Calculated properties

According to DFT (r2SCAN), the V_P defect in zinc blende InP (charge +1, atom: In with 3 P at 2.51 Å, 2.9 Å from the defect) (remark: the vacancy's electrons may be shared out unevenly) has a ground-state Bader charge of In of 0.74 e and a Δq_Bader(In) relative to the pristine bulk of -0.08 e.
According to DFT (r2SCAN), a Hf_In-O_i pair in monoclinic InGaZnO4 (P2/m) (Ga and Zn ordered in rows, charge +1, on the In site with 6 O at 2.17 to 2.23 Å and the O site with 1 Ga at 1.94 Å and 3 In at 2.21 to 2.23 Å) has an avg. Bader charge (2 In sites, 3.1 Å from defect center) of 1.95 e, a net atomic charge from Bader analysis for one Zn atom 3.2 Å from the center of the defect of 1.33 e, a net atomic charge from Bader analysis for one O atom 3.3 Å from the center of the defect of -1.32 e, an avg. Bader charge (2 Zn sites, 3.9 Å from defect center) of 1.33 e, an avg. Bader charge (2 O sites, 3.9 Å from defect center) of -1.29 e and a net atomic charge from Bader analysis for one O atom 5.9 Å from the center of the defect of -1.30 e.
At the DFT (r2SCAN) level, a vacancy of O next to a vacancy of O in bixbyite In2O3 (Ia-3) (charge +2) (remark: the vacancy's electrons may be shared out unevenly) shows a net atomic charge from Bader analysis for one In atom 1.4 Å from the center of the defect of 0.94 e, an avg. Bader charge (4 In sites, 3.0 Å from defect center) of 1.83 e, a net atomic charge from Bader analysis for one O atom 3.1 Å from the center of the defect of -1.27 e, an avg. Bader charge (2 O sites, 3.2 Å from defect center) of -1.27 e, an avg. Bader charge (2 O sites, 3.3 Å from defect center) of -1.27 e and an avg. Bader charge (2 In sites, 3.7 Å from defect center) of 1.85 e.
At the rev-vdW-DF2 level, one In atom on free-standing monolayer 1H-TaS2 with one S vacancy in the upper face (where it lands from below) shows a Bader charge of In of 0.70 e, a Hirshfeld moment on In of 0.00 μ_B, a total spin magnetic moment of 0 μ_B, a minimum In–S separation of 2.87 Å and a minimum In–Ta separation of 3.62 Å.
According to r2SCAN+rVV10, one In atom on suspended graphene with a C mono-vacancy under 6% tensile biaxial strain (where it lands) has a Bader charge of In of 1.19 e, a Hirshfeld moment on In of 0.14 μ_B, a total spin magnetic moment of 1 μ_B and a minimum In–C separation of 2.03 Å.